Computed values

Calculations on potassium erbium oxide (KErO2) (space group R-3m) with DFT-LDA yield a spin polarization ratio near the Fermi energy of -100 % and a maximum site-projected spin moment of 2.808 Bohr magnetons.
Calculations on TiWMoCo intermetallic (space group Imm2) with HSE06 hybrid DFT yield a calculated E_gap of 0.00 eV.
With DFT (PBEsol), we obtain for hafnium titanium iron arsenide (HfTiFe3As2) (space group R3m) (1/1 superlattice) (remark: doubtful) a m_e* of 2.03 m_e.
Calculations on Ba3STeSe (space group P2/c) (2/2 superlattice) with HSE06 hybrid DFT yield a calculated E_gap of 2.52 eV.